First-principles data

1T-PtS2 [P-3m1]
functional: HSE06 with spin-orbit coupling where it matters, at 300 K
density-of-states mass of the electrons in HSE06: 1.30 mₑ

LiBeSb [R3m]
functional: HSE06 hybrid DFT
density-of-states mass of the electrons in HSE06: 2.14 mₑ
complexity factor of the electrons in HSE06: 13.2
electron mass in HSE06, in the lightest direction: 0.28 mₑ
electron mass in HSE06, in the heaviest direction: 1.30 mₑ
least vertical distance from the electrons' band to the next, near its edge, in HSE06: 0.26 eV
assured complexity factor of the electrons in HSE06: 13.2

Ba3Mg4Cd2As6 [I4/mmm], carriers: both
functional: HSE06 with spin-orbit coupling where it matters, at 300 K
density-of-states mass of the electrons in HSE06: 0.52 mₑ
density-of-states mass of the holes in HSE06: 2.03 mₑ

SiTeSe [P21/c], carriers: electrons
functional: HSE06 with spin-orbit coupling where it matters, at 300 K
density-of-states mass of the electrons in HSE06: 1.73 mₑ

ZnGa2GeN4 [I-4]
functional: HSE06 with spin-orbit coupling where it matters, at 300 K
density-of-states mass of the electrons in HSE06: 0.20 mₑ

rhombohedral Sc₂CO [R3̄m, no. 166]
functional: HSE06 with spin-orbit coupling where it matters, at 300 K
density-of-states mass of the electrons in HSE06: 0.73 mₑ

2H-WSe₂
functional: HSE06 with spin-orbit coupling where it matters, at 300 K
density-of-states mass of the electrons in HSE06: 1.55 mₑ

monoclinic Ge₂SeS [P2₁/m, no. 11], carriers: electrons
functional: HSE06 with spin-orbit coupling where it matters, at 300 K
density-of-states mass of the electrons in HSE06: 1.30 mₑ

In2GeSe [I-42d], carriers: electrons
functional: HSE06 with spin-orbit coupling where it matters, at 300 K
density-of-states mass of the electrons in HSE06: 0.03 mₑ

rhombohedral In₂SeS₂ [R3̄m, no. 166]
functional: HSE06 with spin-orbit coupling where it matters, at 300 K
density-of-states mass of the electrons in HSE06: 0.57 mₑ

trigonal Si₆As₈Se₃ [P31m, no. 157], carriers: electrons
functional: HSE06 with spin-orbit coupling where it matters, at 300 K
density-of-states mass of the electrons in HSE06: 1.80 mₑ

hexagonal Al₇Ga₂As₉ [P6₃cm, no. 185], carriers: electrons
functional: HSE06 with spin-orbit coupling where it matters, at 300 K
density-of-states mass of the electrons in HSE06: 1.15 mₑ